Simulation summary

Task: estimate the PBE0-D3(BJ)//ωB97X-D3(BJ) result for the gas-phase formation of GaH3 and CH4 from GaH2(CH3) and H2 by protonolysis (remark: the same calculation in ωB97M-V missed its lab check on activation energies).
Answer: activation enthalpy at 298 K (from separated reactants, singlet path) 114.7 kJ/mol

Task: estimate the RPBE + dilute-defect thermodynamics result for Al6Re (space group #63) (0.2 at.% excess Re) (remark: the same calculation in r2SCAN missed its lab check on diffusion in compounds; a lower path may exist; may not be converged with the cell's size).
Answer: effective activation energy at 300 °C of diffusion by the Re vacancy, formation plus migration (along c) 6.72 eV

Task: estimate the r²SCAN result for Si on C's site near the interface of SiO2 on 4H-SiC(11-20) (3.8 Å into the 4H-SiC from interface 1, at a site bonded to 4 Si) (remark: one site in one model; the same calculation in HSE06 missed its lab check).
Answer: effective correlation energy U (charge +1) 0.33 eV

Q: What does r²SCAN give for a Ga dangling bond with three N back-bonds plus an added H atom near the interface between Al2SiO5 and GaN(0001) (0.8 Å into the GaN from interface 1, the Ga face, (0001), of GaN against Al2SiO5) (remark: one site in one model; shallow levels aren't counted; a lower structure may be missing; a form with H as a separate proton is probably lower)?
A: The stable charge across the gap of GaN is 0.00 e.